First-principles data

Mg2PCl [P-6m2], (11-20) surface, 4.5 Å film; GGA-PBEsol; mean distance to the nearest neighbour: 2.516 Å; distance between the film's outermost nuclei: 2.921 Å; shortest distance between two atoms: 2.459 Å
YNiSi3 [Cmmm], (100) surface, 5.8 Å film; GGA-PBEsol; mean distance to the nearest neighbour: 2.399 Å; distance between the film's outermost nuclei: 4.084 Å; shortest distance between two atoms: 2.211 Å
HfTiSi4 [F222], (110) surface, 8.5 Å film; GGA-PBE; mean distance to the nearest neighbour: 2.542 Å; distance between the film's outermost nuclei: 7.720 Å; shortest distance between two atoms: 2.450 Å
orthorhombic ZnGeN2 [Pna21], (100) surface, 10.9 Å film; GGA-PBEsol; mean distance to the nearest neighbour: 1.860 Å; distance between the film's outermost nuclei: 9.376 Å; shortest distance between two atoms: 1.772 Å
Pt3Al [Pm-3m], (111) surface, 6.7 Å film; GGA-PBEsol; mean distance to the nearest neighbour: 2.700 Å; distance between the film's outermost nuclei: 4.422 Å; shortest distance between two atoms: 2.694 Å
CsY, (10-10) thin film, about 8 Å thick, with Na for the outermost Cs; GGA-PBEsol; mean distance to the nearest neighbour: 3.513 Å; height between the outermost atoms: 8.008 Å; distance from a replaced site to the nearest atom of the rest of the film: 3.669 Å
VTiO4 [Cmmm], (010) surface, 13.0 Å film; GGA-PBEsol; mean distance to the nearest neighbour: 1.863 Å; distance between the film's outermost nuclei: 12.32 Å; shortest distance between two atoms: 1.774 Å
TiWAl6 [C2/m], (010) surface, 7.6 Å film; GGA-PBE; mean distance to the nearest neighbour: 2.665 Å; distance between the film's outermost nuclei: 5.856 Å; shortest distance between two atoms: 2.572 Å
PtAs2 [P-3m1], (10-11) surface, 13.1 Å film; GGA-PBE; mean distance to the nearest neighbour: 2.514 Å; distance between the film's outermost nuclei: 10.82 Å; shortest distance between two atoms: 2.447 Å
NiAs-type FeTe, (11-20) surface, 6.0 Å film; GGA-PBEsol; mean distance to the nearest neighbour: 2.527 Å; distance between the film's outermost nuclei: 4.200 Å; shortest distance between two atoms: 2.491 Å
K2S3 [Cmc2_1], (100) surface, 3.6 Å film; GGA-PBEsol; mean distance to the nearest neighbour: 2.442 Å; distance between the film's outermost nuclei: 3.315 Å; shortest distance between two atoms: 2.068 Å
TiTaRuCo [P4mm], (110) surface, 6.4 Å film; GGA-PBEsol; mean distance to the nearest neighbour: 2.551 Å; distance between the film's outermost nuclei: 4.404 Å; shortest distance between two atoms: 2.415 Å
β-PtI2, (110) surface, 10.3 Å film; GGA-PBEsol; mean distance to the nearest neighbour: 2.588 Å; distance between the film's outermost nuclei: 8.473 Å; shortest distance between two atoms: 2.529 Å
Na2CuO2 [Immm], (010) surface, 9.1 Å film; GGA-PBE; mean distance to the nearest neighbour: 2.097 Å; distance between the film's outermost nuclei: 6.910 Å; shortest distance between two atoms: 1.968 Å
NiCuAl2 [P4/mmm], (110) surface, 8.3 Å film; GGA-PBE; mean distance to the nearest neighbour: 2.491 Å; distance between the film's outermost nuclei: 6.385 Å; shortest distance between two atoms: 2.411 Å
orpiment (As2S3), two-dimensional crystal, 1 layer; r2SCAN+D3(BJ); mean distance to the nearest neighbour: 2.264 Å; height between the outermost atoms: 2.535 Å; lattice constant a: 4.488 Å; lattice constant b: 11.18 Å
Ti2Mo2TeSe7, two-dimensional crystal; GGA-PBE; mean distance to the nearest neighbour: 2.559 Å; height between the outermost atoms: 3.584 Å; lattice constant a: 6.766 Å; lattice constant b: 11.99 Å; mean distance from Se to its 3 nearest neighbours: 2.562 Å; mean distance from Te to its 3 nearest neighbours: 2.792 Å
Hf2S [P6_3/mmc], (10-10) surface, 11.7 Å film; GGA-PBE; mean distance to the nearest neighbour: 2.590 Å; distance between the film's outermost nuclei: 10.54 Å; shortest distance between two atoms: 2.529 Å
Pd2Pt4Ge3 [Amm2], (010) surface, 17.4 Å film; LDA; mean distance to the nearest neighbour: 2.465 Å; distance between the film's outermost nuclei: 15.58 Å; shortest distance between two atoms: 2.361 Å
MnPS3 [C2/m], two-dimensional crystal, 2 layers; r2SCAN+rVV10 (remark: not the ground state); mean distance to the nearest neighbour: 2.147 Å; height between the outermost atoms: 9.749 Å; mean spacing of the layers: 6.508 Å
Mn [Fm-3m], (111) surface, 18.2 Å film; GGA-PBE (remark: doubtful); mean distance to the nearest neighbour: 2.425 Å; distance between the film's outermost nuclei: 16.03 Å; shortest distance between two atoms: 2.379 Å
wurtzite CuCl [P63mc], (11-20) surface, 5.7 Å film; GGA-PBE; mean distance to the nearest neighbour: 2.249 Å; distance between the film's outermost nuclei: 4.405 Å; shortest distance between two atoms: 2.237 Å
BeTe [F-43m], (110) surface, 7.9 Å film; GGA-PBEsol; mean distance to the nearest neighbour: 2.385 Å; distance between the film's outermost nuclei: 6.312 Å; shortest distance between two atoms: 2.367 Å
InGaS3 [C2/m], (001) surface, 7.0 Å film; r²SCAN; mean distance to the nearest neighbour: 2.304 Å; shortest distance between two atoms: 2.206 Å